GaMgF5(10-2) in #15 by DFT-r2SCAN (remark: perhaps lowered by a distortion) → surface energy 0.46 J/m2
rocksalt ZnO(311) in #225 by DFT-r2SCAN → surface energy 1.18 J/m2
Dy2PdGa3 in Cm, (20-1) surface by DFT-r2SCAN → surface energy 1.07 J/m2
epsilon-Hf3N2(01-12) by DFT-r2SCAN → surface energy 2.47 J/m2
kesterite SnZnAg2Te4(110) by DFT-r2SCAN (remark: may be polar) → surface energy 0.35 J/m2
Fe13Pt3 in Amm2, (013) surface by DFT-r2SCAN → surface energy 2.28 J/m2
double perovskite WCa3O6(010) by r2SCAN+rVV10 → surface energy 1.31 J/m2
Al6Co(101) in #63, ISPIN = 1 by r2SCAN+rVV10 → surface energy 1.15 J/m2
Li3BiS3 in P-31m, (11-22) surface by DFT-r2SCAN → surface energy 0.32 J/m2
Mn3TeO6(0001) in #148 by r2SCAN+U (remark: may be polar) → surface energy 0.99 J/m2
Re5MoTi4(102) in #123 by DFT-r2SCAN → surface energy 3.31 J/m2
CsPO2N2H4(205) in #96 by DFT-r2SCAN → surface energy 0.22 J/m2
In4Sb3P(110) in #215 by r2SCAN+rVV10 → surface energy 0.57 J/m2
Fe6VTi(001) in #123 by DFT-r2SCAN → surface energy 2.61 J/m2
HgCu2SiSe2S2(110) in #5 by DFT-r2SCAN → surface energy 0.41 J/m2
Sn4Pd2Pr(111) in #63 by r2SCAN+rVV10 → surface energy 1.22 J/m2
AlFe6Ge(210) in #123 by DFT-r2SCAN → surface energy 2.26 J/m2
MnTi3(331) in #225 by DFT-r2SCAN → surface energy 2.03 J/m2
Ca3Ga2N4 in C2/c, (101) surface by DFT-r2SCAN → surface energy 1.05 J/m2
CrNb4Si3(321) in #140, ISPIN = 1 by DFT-PBEsol → surface energy 2.62 J/m2
Sn2TlSe3(112) in #71 by r2SCAN+rVV10 → surface energy 0.32 J/m2
D0a Ni3Nb(021), ISPIN = 1 by DFT-r2SCAN → surface energy 2.56 J/m2
K3SbO4(010) in #13 by r2SCAN+rVV10 → surface energy 0.47 J/m2
Cu in Fm-3m, (331) surface by r2SCAN+rVV10 → surface energy 2.12 J/m2; vs measured: Cu (Fm-3m): mean surface energy = 1.65 J/m²